Computed values

crystal, space group, system, method, remark, result
indium(III) phosphide, F-43m, "(111)[11-2] shear at a constant hydrostatic pressure of 8 GPa, other stress components relaxed, stress and strain relative to the hydrostatic state", RPBE, -, true (Cauchy) shear stress when sheared by 21% 2.76 GPa; true (Cauchy) shear stress when sheared by 24.5% 2.88 GPa; true (Cauchy) shear stress when sheared by 28% 2.93 GPa; true (Cauchy) shear stress when sheared by 31.5% 2.89 GPa; true (Cauchy) shear stress when sheared by 35% 2.72 GPa
β-silicon carbide, -, "substitutional Ca impurity at the Si site (CaSi), charge state -1, 1 unpaired electron, free-carrier scattering neglected, defect concentration 1 × 10²⁰ cm⁻³", r2SCAN + T-matrix and Boltzmann transport, this method missed its lab check on dopants that give free carriers; the defect's scattering is probably a little low; leaves out scattering by the defect's spin or reorientation; may not be converged in the phonon mesh, 300 K lattice thermal conductivity with phonon MFPs boundary-limited to 20 nm 29.5 W m-1 K-1; 300 K lattice thermal conductivity with phonon MFPs boundary-limited to 100 nm 63.1 W m-1 K-1; 300 K lattice thermal conductivity with phonon MFPs boundary-limited to 1000 nm 103 W m-1 K-1
α-aluminum oxide, R-3c, "substitutional Cu impurity at the Al site (CuAl), charge 0, spin 1, about C3 symmetry, nucleus: Al with 6 O at 1.86 to 1.97 Å, 2.79 Å from the atom with the most spin, mean of 3 alike", HSE06, the isotropic part lacks core polarization, a_iso(²⁷Al) -4.04 MHz; ²⁷Al dipolar hyperfine coupling b (A_∥ = a_iso + 2b) 0.61 MHz
a-SiO2 with a surface Si-CH3 concentration of 4.1 × 10¹⁴ cm⁻², -, "etch step (*O)3Si(CH3) + HF(g) + NH3(g) → (*O)2SiF(CH3) + *OH + NH3(g) (HF breaking the Si-O back bond, with NH3 as the proton's relay), initial coordination shell of the reacting Si: 3 O at 1.62, 1.64 and 1.67 Å plus 1 C at 1.85 Å, scissile bond 1.62 Å, supercell area 1.45 nm²", RPBE//r2SCAN+rVV10, not checked against measurements; a better way to the gas may need less; may include the release of crowding strain; one patch of a glass that a learned potential made; one site of one small amorphous model, energy required to desorb the volatile reaction product 0.10 eV
the gas-phase reaction Cu(nacnac)(PF3) → Cu(nacnac) + PF3, -, "nacnac: N,N'-dimethyl-2,4-pentanediiminato", a collision-limit estimate on r2SCAN-D4//PBE0-D3(BJ), not checked against measurements, "log10(k∞,max/s⁻¹) at 200 °C 1.2; log10(k∞,max/s⁻¹) at 300 °C 4.2; log10(k∞,max/s⁻¹) at 400 °C 6.3"
amorphous InGaZnO4 of low density (4.75 g/cm³), -, "O atom (bonded to 1 In, 1 Ga and 1 Zn; 3.50 Å from the defect) at an O vacancy (charge 0; the missing O was bonded to 2 In, 1 Ga and 1 Zn; nearest metals Zn at 1.8 Å, Ga at 1.9 Å, In at 2.6 Å, In at 2.6 Å and Ga at 3.3 Å)", HSE06 on r2SCAN geometries, such values missed their lab check; a learned potential made the glass, ¹⁷O quadrupolar coupling constant C_Q 4.52 MHz
amorphous In-Ga-Zn oxide (In:Ga:Zn = 10:1:1), -, "O atom (neighbours In at 2.16 Å (which has 5 O), In at 2.16 Å (6 O), In at 2.19 Å (5 O), In at 2.29 Å (5 O)), defect-free, quenched sample 3, 1 eV broadening, energy scale calibrated to ZnO's measured peak", r2SCAN with a full core hole, such values missed their lab check; a learned potential made the glass, "E_onset (O K-edge, σ = 0.25 Mb) 531.70 eV; centre of gravity of the oxygen K-edge X-ray absorption spectrum over 528–548 eV 538.02 eV; location of the 1st of 2 maxima in the O K-edge absorption cross-section 533.3 eV; E_peak (O K-edge XAS, 2nd of 2 peaks) 536.1 eV"
Br substituting for one Si atom at a depth of 4.6 Å in Si-terminated NiSi2(111), -, -, rev-vdW-DF2, -, z(Br) − z(top atoms of clean surface) -4.48 Å; Br displacement from the ideal lattice site 0.13 Å; distance from the bromine atom to its nearest nickel neighbor 2.44 Å; distance from the bromine atom to its nearest silicon neighbor 2.84 Å; Br Bader charge -0.32 e; maximal displacement magnitude among host atoms 0.23 Å
the reaction HCl* + O* → OH* + Cl* on Si-terminated CoSi2(111), -, -, rev-vdW-DF2, -, "Cl–H distance in the transition state, breaking bond 1.30 Å; H-O bond length in the transition state (forming bond) 3.10 Å; rigid-slab imaginary frequency at the first-order saddle point, given as a positive number 217 cm-1; net Bader charge of the adsorbate at the transition state -1.36 e; ΔE_ZPE‡ for the forward reaction -0.01 eV"
single W adatom on a 1-ML pseudomorphic Pt overlayer on Ru(0001), -, -, RPBE, not checked against measurements; the added element's arrangement is assumed, lowest hopping diffusion barrier 0.351 eV; E_a for exchange with a surface atom 0.796 eV
monoclinic hafnia, P21/c, "Al-N pair (AlHf–NO), charge -1, spin 1/2, on the O site with 3 Hf at a mean 2.08 Å, about C1 symmetry, nucleus: O with 3 Hf at 2.03 to 2.14 Å, 2.95 Å from the atom with the most spin", r2SCAN on HSE06 geometries, this charge is never the stable one, ¹⁷O nuclear quadrupole coupling e²Qq/h -0.57 MHz; net unpaired spin inside the atomic Voronoi polyhedron 0.024 electrons
CHF3 on Rh(111), -, -, detailed balance with unit sticking on optB88-vdW//rev-vdW-DF2, the same calculation in rev-vdW-DF2 missed its lab check on binding energies, log10 of the rate constant for desorption in s⁻¹ at 200 °C 12.6; log10 of the rate constant for desorption in s⁻¹ at 300 °C 12.8; log10 of the rate constant for desorption in s⁻¹ at 400 °C 13.0
amorphous SiO2 on β-Ga2O3(-201), -, mean line of the regular O atoms inside the β-Ga2O3 in a stack, PBEsol on HSE06 geometries, one small model of the interface, 1σ site-to-site variation in initial-state ΔBE(O 1s) 0.23 eV
"amorphous mixed oxide of indium, gallium and zinc in the atomic proportions 1:3:2", -, "In atom (bonded to 5 O and 1 H; to 6 O without the defect; 2.04 Å from the defect) at an O vacancy holding one H (charge +1; as H on metal; the missing O was bonded to 2 In and 1 Ga; nearest metals Ga at 1.8 Å, In at 2.1 Å, In at 2.2 Å, Ga at 3.1 Å and Ga at 3.2 Å)", LAK on r2SCAN geometries, "such values missed their lab check, which had only other elements; a learned potential made the glass; the sign means little, as η is near 1", ¹¹⁵In NMR quadrupolar coupling parameter C_Q -125 MHz
W, Im-3m, "1/2⟨111⟩ edge dislocation, Burgers vector 1/2⟨111⟩, line along ⟨112⟩, glide plane (110), dipole array with cores 24 Å apart", PBEsol, not checked against measurements, "minimum relative change in atomic Voronoi volume at the dislocation core, relative to bulk -5.0 %; maximum Voronoi volumetric strain of an atom in the core, relative to bulk 16.7 %; 25%-to-75% width of the edge component of the disregistry 5.1 Å"
Ir, Fm-3m, "kink in the step along [011] on the (100) surface, unreconstructed, from the vicinal (11 -2 1) surface with kinks 8.1 Å apart and terraces 9.9 Å wide, mean over the Ir atoms with 8 neighbours within 3.25 Å", PBEsol, -, outward relaxation perpendicular to the vicinal surface relative to the bulk-terminated position -0.10 Å; average change from bulk in the lengths of bonds to neighboring atoms -1.5 %; centre of the occupied d band (ε_d − E_F) -2.97 eV
gas-phase reaction PH2(NH2) → PH + NH3, -, -, CCSD(T)//PBE0-D3(BJ), not checked against measurements; the products need a change of spin, one-step activation enthalpy at 298 K 242.7 kJ mol⁻¹
a free-standing (001) film of 6 cation layers cut from β (C2/m) Ga2O3, -, "indexed on a 12.2 × 3.0 × 5.8 Å cell, 2×1 cell, with 2 HF taken up on each face per 37 Å² cell", r2SCAN+rVV10, not checked against measurements, "effective co-ordination number of cation layer 1, counting inwards from each face and averaging the two 4.9; effective co-ordination number of cation layer 2, counting inwards from each face and averaging the two 4.9; effective co-ordination number of cation layer 3, counting inwards from each face and averaging the two 4.9"
AlIr, Pm-3m, "unsupported nanowire of diameter 0.44 nm with its axis along [111], made, 6 atoms per unit cell, composition Al3Ir3", PBEsol on rescaled r2SCAN geometries, -, N(E_F) 1.16 states/(eV atom)
Ag replacing Ti at the (011) twin boundary of C54-type TiSi2, -, "0.88 solute atoms per nm², with a the shortest axis and c the longest", r²SCAN, not checked against measurements, energy of segregation from the same kind of site in bulk TiSi2 to the most stable site (negative if bound) -0.53 eV
organosilicate glass (SiCOH) with CH2 as a quarter of its bridges (modelled as Si32C16O48H32), -, "reaction Si-O + HF → Si-F + H-O of one molecule with one Si-O bond, at one 1.63 Å bond picked as typical, with the attacked Si bonded to 4 O, and the leaving O to 2 Si at an angle of 128° to the bond", PBE0-D3(BJ) on r2SCAN+rVV10 geometries, the glass is a bond-switching model, "computed E_LUMO − E_HOMO at Γ for the starting cell without the molecule 7.17 eV; computed E_g (supercell, Γ, pre-reaction complex) 7.16 eV; computed Γ-point band gap of the cell at the transition state 7.12 eV; computed Γ-point band gap of the product supercell 7.12 eV"
gas-phase dissociative ionization e⁻ + NEtMe2 → CH2NMe2 + CH3⁺ + 2 e⁻, -, parent molecule: ethyldimethylamine, ωB97M-V//ωB97X-D3(BJ), -, "E_th (thermochemical, 0 K) 13.13 eV"
Ir4YB4, P42/n, cell and coordinates from the r²SCAN meta-GGA, LAK, -, "ρλ along the a axis at constant λ 57.1 ×10⁻¹⁶ Ω m²; ρλ along the c axis at constant λ 15.7 ×10⁻¹⁶ Ω m²; ρ·λ (constant-MFP model, with ρ taken as 3/Tr σ) 30.4 ×10⁻¹⁶ Ω m²"
"amorphous mixed oxide of indium, gallium and zinc in the atomic proportions 1:2:1", -, "O atom (bonded to 2 In and 2 Zn; 3.88 Å from the defect) at interstitial H (charge -1; as a hydroxyl; nearest metals Ga at 2.3 Å, In at 2.5 Å, Ga at 2.6 Å, In at 2.8 Å and Ga at 2.9 Å)", HSE06 on r2SCAN geometries, "such values missed their lab check; a learned potential made the glass; it may ionize in a larger cell; metals trap two of the electrons, and in HSE06 such forms are almost never as stable as charge +1; includes a lasting rearrangement of the glass", ¹⁷O quadrupolar coupling constant C_Q 2.07 MHz
amorphous TiO2 with 4.1 OH per nm², -, "reaction O-H* + Hf(NMe2)4 → O-Hf(NMe2)3* + HNMe2 (Hf(NMe2)4 = tetrakis(dimethylamido)hafnium), 1.46 nm² cell, gas at 10 Pa", transition-state theory on HSE06-D3(BJ)//r2SCAN+rVV10, r2SCAN+rVV10 missed its lab check on sticking probabilities; one patch of a glass that a learned potential made, "log10 of the net turnover frequency in s⁻¹ at 150 °C, neglecting competing reactions 4.1; log10 of the net turnover frequency in s⁻¹ at 250 °C, neglecting competing reactions 4.1; log10 of the net turnover frequency in s⁻¹ at 350 °C, neglecting competing reactions 4.0; log10 of the net turnover frequency in s⁻¹ at 450 °C, neglecting competing reactions 4.0"
Ga4La3Cl, I4/mcm, cell and coordinates from the r²SCAN meta-GGA, LAK, -, "specific Sharvin conductance, (001) plane 0.222 ×10¹⁵ S/m²; specific Sharvin conductance, (100) plane 0.187 ×10¹⁵ S/m²; specific Sharvin conductance, (110) plane 0.178 ×10¹⁵ S/m²; specific Sharvin conductance, (101) plane 0.216 ×10¹⁵ S/m²; specific Sharvin conductance, (111) plane 0.204 ×10¹⁵ S/m²"
disilicon dinitride oxide, Cmc21, Au interstitial defect (Au_i), DD-RSH-CAM, "a lower state may be missing; spin-orbit coupling matters here, and is left out; the carriers may be the host's own; less sure for a partly filled d or f shell; the host's gap may be too wide; this method missed its lab check", ε(+/0) − E_v 4.81 eV; E_c − ε(+/0) 3.30 eV; ε(0/-) − E_v 5.42 eV; E_c − ε(0/-) 2.69 eV
Chevrel phase Mo6LuS8, -, cell and coordinates from the r²SCAN meta-GGA, r²SCAN, -, Fermi velocity averaged over the Fermi surface 2.11 ×10⁵ m/s
loss of Br⁻ from gaseous SiHBrI2⁻ to give SiHI2, -, -, ωB97M-V//ωB97X-D3(BJ), not checked against measurements, energy change on dissociation at 0 K 1.86 eV
gas-phase dissociative ionization e⁻ + Mo(NtBu)2F2 → Mo(NtBu)F2 + NtBu⁺ (rearranged) + 2 e⁻, -, -, r2SCAN-D4//ωB97X-D3(BJ), not checked against measurements; the double hybrid and the other functionals disagree, "E_th (thermochemical, 0 K) 10.52 eV"
"amorphous mixed oxide of indium, gallium and zinc in the atomic proportions 3:1:2", -, "In atom (neighbours O at 2.04, 2.09, 2.11, 2.15 and 2.32 Å; nearest metal Zn at 3.16 Å; 5.11 Å from the defect) at an O vacancy (charge +1; the missing O was bonded to 3 In and 1 Zn; nearest metals Zn at 1.7 Å, In at 2.1 Å, In at 2.4 Å, In at 2.7 Å and In at 3.4 Å)", HSE06 on r2SCAN geometries, a learned potential made the glass; it may ionize in a larger cell; this form is never the stable one in HSE06, N_s↑ − N_s↓ in the atom's PAW sphere 0.003 electrons; p spin population ρ_p inside the atom's PAW sphere 0.001 electrons; d spin density integrated over the atom's PAW sphere 0.000 electrons
gas-phase DEA reaction HOBr + e⁻ → OH⁻ + Br, -, -, r2SCAN-D4//ωB97X-D3(BJ), not checked against measurements, "E_th (thermochemical, 0 K) 0.43 eV"